compound & space group & functional & result & measured \\
\hline
MgSn(BO3)2 & R-3 & HSE06 hybrid DFT & calculated E$_{g}$ (direct) 5.93 eV; calculated band gap with SOC 5.84 eV & - \\
orthorhombic Nb$_{2}$O$_{4}$Sr & Pbcm, #57 & HSE06 hybrid DFT & calculated E$_{g}$ (direct) 2.26 eV; calculated band gap with SOC 1.92 eV & - \\
Be2SnSiP4 & I-4 & HSE06 hybrid DFT & calculated E$_{g}$ (direct) 1.89 eV; calculated band gap with SOC 1.60 eV; ρ$_{calc}$ 3.31 g/cm³; E$_{compound}$ − E$_{competing}$ phases 23 meV/atom & - \\
rhombohedral CdIn$_{2}$O$_{6}$Sn & R3, #146 & HSE06 hybrid DFT & calculated E$_{g}$ (direct) 2.62 eV & - \\
hexagonal AlCOSc & P6$_{3}$mc, #186 & HSE06 hybrid DFT & calculated E$_{g}$ (direct) 3.45 eV & - \\
monoclinic Cu$_{2}$HfSe$_{3}$ & C2/m, #12 & r2SCAN meta-GGA & calculated E$_{g}$ (direct) 0.80 eV & - \\
orthorhombic zinc tantalate & Pbcn, #60 & HSE06 hybrid DFT & calculated E$_{g}$ (direct) 5.66 eV; calculated band gap with SOC 5.55 eV; ρ$_{calc}$ 8.44 g/cm³; E$_{compound}$ − E$_{competing}$ phases -1 meV/atom & band gap = 4.36 eV \\
monoclinic ordered CuAlTe$_{1.5}$S$_{0.5}$ & C2, #5 & HSE06 hybrid DFT & calculated E$_{g}$ (direct) 2.06 eV; calculated band gap with SOC 1.94 eV & - \\